Simulation summary

* H-covered Al(111) at a coverage of 29.0 H atoms/nm², starting from the clean surface, reaction 1/2 H2(g) → H(surface), 0.83 nm² cell: r2SCAN+rVV10 (remark: this method missed its lab check; a rebuilt layer, which a real surface needn't reach) mean reaction energy (from zero up to this coverage) 0.04 eV, mean reaction energy (from 21.8 per nm² up to this coverage) 0.02 eV
* α-cristobalite SiO2(101) with 4.9 single silanols per nm², after replacing 2.5 OH per nm² by Cl, reaction OH(surface) + 1/2 Cl2(g) → Cl(surface) + 1/2 O2(g) + 1/2 H2(g), 1.63 nm² cell: r2SCAN+rVV10 (remark: not checked against measurements) mean reaction energy (from zero up to this coverage) 1.71 eV
* initially bare Ru(0001), after adsorbing 5.3 N per nm², reaction 1/2 N2(g) → N(surface), 0.76 nm² cell: RPBE//r2SCAN+rVV10 (remark: r2SCAN+rVV10 missed its lab check) mean reaction energy (from zero up to this coverage) -0.46 eV, mean reaction energy (from 4.0 per nm² up to this coverage) 0.06 eV
* initially clean TiN(100) after O-for-N substitution at 1.4 nm⁻², reaction N(surface) + 1/2 O2(g) → O(surface) + 1/2 N2(g), 0.71 nm² cell: rev-vdW-DF2//r2SCAN+rVV10 (remark: not checked against measurements) mean reaction energy (from zero up to this coverage) -2.15 eV